According to r2SCAN+U, Ra2CrTaO6 [Fm-3m, cubic] has a convex hull distance ΔE_hull of 28 meV per atom, a mass per unit volume of 9.51 g cm⁻³ and a DFT+SOC formation energy of -3.048 eV/atom.